Simulation summary

- potassium dichloroargentate (#8): DFT (PBEsol) electron effective mass m* 0.40 m0